{"compound": "amorphous SiO2 with 4.1 OH per nm²", "system": "V atom (in ClOV; bonded to O and Cl, and to 2 O of the surface) of the adsorbed product of the step O-H* + O-VOCl2* → (O)2VOCl* + HCl (earlier: VOCl3 binds at O-H and loses Cl as HCl), coverage 0.69 per nm²", "method": "PBEsol ΔSCF on r2SCAN+rVV10 geometries", "remark": "not checked against measurements; one small patch, and a learned potential made the glass; the surface is metastable, as it has a lower form; the product may have lower forms; less sure, as electrons probably drifted into a level that the hole pulls down; less sure for a transition metal in a compound", "V 2p3/2 core-electron binding energy shift (ΔCEBE) from V attached to O and 3 Cl in gaseous VOCl3 [eV]": -0.57}